transition-state theory on optB88-vdW//r²SCAN+rVV10 (no better than guessing on published processes) run on Cu2O(100) with 5.6 bridging OH per nm² (a model of copper's native oxide) versus amorphous SiO2 with 4.1 OH per nm², initial uptake of tricarbonyl(trimethylenemethane)ruthenium after the inhibitor ethanol (100 Pa; a full layer wherever it stays), precursor at 10 Pa (remark: r2SCAN+rVV10 missed its lab check on sticking probabilities; first steps on ideal surfaces, not a film's selectivity; one patch of a glass that a learned potential made; the reference surface relaxed to a lower form; the slab has a lower form; this approach missed its lab check on selectivity; uptake on oxidised Cu may be too low) finished: log10 of the uptake rate ratio, surface-oxidized Cu versus SiO2, 150 °C = -43.4